monolayer of TaOCl<sub>2</sub> isostructural with NbOI<sub>2</sub>, relaxed from a polar start; PBEsol (remark: the same calculation in r2SCAN+rVV10 missed its lab check; it has no polar well); polar displacement of the metals along the metal-oxygen chain axis: 0.000 Å
amorphous oxide of In and Zn in the atomic ratio 2:1, In atom (bonded to 5 O; 2.97 Å from the defect) at interstitial H (charge -1; as a hydroxyl; nearest metals Zn at 2.4 Å, Zn at 2.7 Å, Zn at 2.7 Å, In at 2.8 Å and In at 2.9 Å); r2SCAN (remark: such values missed their lab check, which had only other elements; a learned potential made the glass; it may ionize in a larger cell; metals trap two of the electrons, and in HSE06 such forms are almost never as stable as charge +1; includes a lasting rearrangement of the glass); ¹¹⁵In NMR quadrupolar coupling parameter C_Q: -63 MHz; asymmetry parameter η of the electric field gradient tensor: 0.46
Cu [Fm-3m], triangular 6-atom Cu islands on the (111) surface, unreconstructed, one layer high on the crystal's own sites, 6×6 cell, one bounded by A steps (square microfacets) and one by B steps (triangular microfacets); RPBE on rescaled PBEsol geometries (remark: not checked against measurements; includes the corners and the periodic images); excess energy of the island bounded by A steps over that bounded by B steps: 51.0 meV; [E(A-step island) − E(B-step island)]/(perimeter in atomic spacings): 4.9 meV
antipolar orthorhombic (Pbca) HfO2 with S on 3.12% of the anion sites, stress-free, Hf32O62S2 cell; r2SCAN+rVV10; mean q<sub>B</sub>(Hf): 2.71 e; mean q<sub>B</sub>(O): -1.36 e; mean q<sub>B</sub>(S): -1.16 e